Computed values

Compound; System; Functional; Remark; Result
aqueous cleavage of the Si-H bond of Si(NH2)3-H (a cluster model of hydrogen-rich nitride or polysilazane) by OH⁻; microsolvated by 3 extra waters, 1 mol/L etchant, associative route; PBE0-D3(BJ)/SMD//B3LYP-D4; this method missed its lab check; "G(reactant complex) − G(separated reactants) at 25 °C 27.2 kJ/mol; activation free energy ΔG‡ from the isolated reactants to TS1 at 25 °C (H transfer with formation of the Si-O bond) 62.5 kJ/mol; ΔG of the first intermediate (adduct) vs. separated reactants at 25 °C 29.0 kJ/mol; Gibbs energy of the Si–H cleavage transition state (TS2) at 25 °C measured from the reactants at infinite separation 52.8 kJ/mol; Gibbs free energy change at 25 °C from the separated reactants to the second intermediate, with the bond broken and a new group bonded to the central atom 14.3 kJ/mol; ΔG(TS3, H transfer) vs. separated reactants at 25 °C 17.1 kJ/mol"
H2O(ads) on Al3Ti(110) with Al termination; -; detailed balance with unit sticking on optB88-vdW//rev-vdW-DF2; the same calculation in rev-vdW-DF2 missed its lab check on binding energies; "log10 of the rate constant for desorption in s⁻¹ at 200 °C 10.3; log10 of the rate constant for desorption in s⁻¹ at 300 °C 11.0; log10 of the rate constant for desorption in s⁻¹ at 400 °C 11.5"